Computed values

bare W(110) against amorphous Si₃N₄ having 4.3 NH₂ and 4.3 NH sites per nm², initial uptake of HfCl4 after the inhibitor hexafluoroacetylacetone (enol) (100 Pa; a layer with a one-molecule gap in each cell wherever it stays), precursor at 10 Pa
functional: transition-state theory on rev-vdW-DF2//r²SCAN+rVV10 (no better than guessing on published processes)
remark: this method missed its lab check on sticking probabilities; first steps on ideal surfaces, not a film's selectivity; one patch of a glass that a learned potential made; the limits are for a further step that takes 1 s or no time; the slab has a lower form; this approach missed its lab check on selectivity; uptake on Si3N4 may be too high; uptake on W(110) may be too high
log10 uptake-rate ratio, W(110) over Si₃N₄, at 250 °C (lower bound): 0.0
upper limit of log10(R_W(110)/R_Si₃N₄) for uptake at 250 °C: 2.3